DFT results

cuprite (cuprous oxide), defect pair of an O vacancy and H in an interstitial position, charge -1, atom: Cu with 1 H at 1.71 Å, 1 O at 2.00 Å and 3 Cu at 2.38 to 2.49 Å, 1.4 Å from the defect by HSE06 ΔSCF on r²SCAN geometries (remark: such values missed their lab check, which had only other elements) -> Cu 2p XPS chemical shift relative to the defect-free host -0.91 eV
c-silicon, defect pair of a substitutional Sn dopant and Cu in an interstitial position, charge +1, atom: Cu with 9 Si at 2.43 to 2.78 Å and 1 Sn at 2.77 Å, part of the defect by r²SCAN ΔSCF (remark: such values missed their lab check, which had only other elements; one k-point can split like atoms by about 0.3 eV) -> Cu 2p core-level shift with respect to the copper interstitial in the +1 charge state -0.08 eV, initial-state contribution to the Cu 2p core-level shift relative to interstitial Cu in charge state +1 -0.11 eV, final-state contribution to the Cu 2p core-level shift relative to interstitial Cu in charge state +1 0.03 eV